| crystal | space group | functional | result |
|---|---|---|---|
| Cs2HgFeBr6 | I4/mmm | r2SCAN+U+rVV10 shifted to the HSE06 gap | theoretical onset–gap separation (E_onset − E_gap) 0.46 eV; direct absorption onset at α = 10 μm⁻¹ 2.54 eV; direct contribution to the absorption coefficient at 589 nm 0.00 per μm; ideal solar cell efficiency η (thickness L = 0.5 μm, direct absorption) 12.3 % |
| 2H-chromium diselenide | - | r2SCAN+rVV10 shifted to the HSE06 gap | theoretical onset–gap separation (E_onset − E_gap) 0.34 eV; direct absorption onset at α = 10 μm⁻¹ 0.78 eV; direct contribution to the absorption coefficient at 589 nm 23 per μm; ideal solar cell efficiency η (thickness L = 0.5 μm, direct absorption) 7.2 % |
| SrLaAgTe3 | P21/m | r2SCAN+rVV10 shifted to the HSE06 gap | theoretical onset–gap separation (E_onset − E_gap) 0.79 eV; direct absorption onset at α = 10 μm⁻¹ 2.78 eV; direct contribution to the absorption coefficient at 589 nm 1.0 per μm; ideal solar cell efficiency η (thickness L = 0.5 μm, direct absorption) 13.8 % |
| barium hafnium sulfide | C2/m | r2SCAN+rVV10 shifted to the HSE06 gap | theoretical onset–gap separation (E_onset − E_gap) 0.05 eV; direct absorption onset at α = 10 μm⁻¹ 1.96 eV; ideal solar cell efficiency η (thickness L = 0.5 μm, direct absorption) 31.0 % |
| yttrium iridium oxide (Y3IrO7) | Cmcm | r2SCAN shifted to the HSE06 gap | theoretical onset–gap separation (E_onset − E_gap) 0.07 eV; direct absorption onset at α = 10 μm⁻¹ 1.99 eV; direct contribution to the absorption coefficient at 589 nm 9.6 per μm; ideal solar cell efficiency η (thickness L = 0.5 μm, direct absorption) 26.5 % |
| thallium sulfide (Tl4S3) | P21/c | r2SCAN+rVV10 shifted to the HSE06 gap | theoretical onset–gap separation (E_onset − E_gap) 0.06 eV; direct absorption onset at α = 10 μm⁻¹ 1.81 eV; direct contribution to the absorption coefficient at 589 nm 23 per μm; ideal solar cell efficiency η (thickness L = 0.5 μm, direct absorption) 30.7 % |
| barium rhodium niobium oxide (BaRhNbO6) | C2 | r2SCAN shifted to the HSE06 gap | theoretical onset–gap separation (E_onset − E_gap) 0.04 eV; direct absorption onset at α = 10 μm⁻¹ 2.05 eV; direct contribution to the absorption coefficient at 589 nm 8.3 per μm; ideal solar cell efficiency η (thickness L = 0.5 μm, direct absorption) 23.8 % |
| Ba2LaWO6 | C2/m | r2SCAN+U shifted to the HSE06 gap | theoretical onset–gap separation (E_onset − E_gap) 1.50 eV; direct absorption onset at α = 10 μm⁻¹ 2.61 eV; direct contribution to the absorption coefficient at 589 nm 0.15 per μm; ideal solar cell efficiency η (thickness L = 0.5 μm, direct absorption) 6.5 % |